Calculated properties

MnPdGe2 in C2/m, No. 12 by r2SCAN => ΔH_f -0.20 eV atom⁻¹
Tl4SiO4 in I41/a, No. 88 by r2SCAN => ΔH_f -1.52 eV atom⁻¹
Na2HgSn in Cmcm, No. 63 by r²SCAN+rVV10 => ΔH_f -0.25 eV atom⁻¹
Zn2WO5 in P21/c, No. 14 by r2SCAN => ΔH_f -1.93 eV atom⁻¹
Mg30CoAlO32 in P4/mmm by r²SCAN+U => ΔH_f -2.98 eV atom⁻¹
Ti3O5 in Cmc21, No. 36 by r²SCAN+U => ΔH_f -3.22 eV atom⁻¹; vs lab value: Ti3O5 (monoclinic, C2/m): formation enthalpy -2458 kJ/mol
Ni2InGaO5 in P-1 by r²SCAN+U => ΔH_f -1.63 eV atom⁻¹
Pb5O4 in F-43m, No. 216 by r²SCAN+rVV10 => ΔH_f -0.80 eV atom⁻¹
NaIrO2 in R-3m, No. 166 by r²SCANh => ΔH_f -1.19 eV atom⁻¹
RuV2O5 in P2/c, No. 13 by r²SCAN+U => ΔH_f -2.02 eV atom⁻¹
Bi2WO7 in Fmm2, No. 42 by r²SCAN+rVV10 => ΔH_f -1.65 eV atom⁻¹
NbV3Cr4Al4 in P-3m1, No. 164 by PBEsol => ΔH_f -0.03 eV atom⁻¹